Computed values

Calculations on C$_{11}$H$_{17}$N$_{5}$S$_{2}$ (P-1) with r²SCAN+rVV10 shifted to the HSE06 gap yield a computed onset above band gap of 0.04 eV, an onset of direct absorption at 10 per μm of 3.19 eV, a direct absorption at 589 nm of 0.00 per μm and an efficiency of an ideal solar cell 0.5 μm thick by direct absorption of 3.0 %. With DFT-r2SCAN, we obtain for BaEuF$_{5}$ (C2/c) a volume of 15.5 Å³/atom.